First-principles data

| Formula | System | Functional | Remark | Log10 of the rate constant of the reaction from the adsorbed state in s⁻¹ (250 °C) |
|---|---|---|---|---|
| methylated amorphous SiO2 with 2.8 Si-CH3/nm² and 1.4 OH/nm² (model of SiOCH) | reaction toluidine → C7H8N* + H* (by N-H scission, opening one of the surface's Si-O bonds; toluidine = p-toluidine), 1.45 nm² cell, gas at 10 Pa | transition-state theory on HSE06-D3(BJ)//r²SCAN+rVV10 | r2SCAN+rVV10 missed its lab check on sticking probabilities; one patch of a glass that a learned potential made; the slab may have a lower form; with estimated vibrations | -5.4 |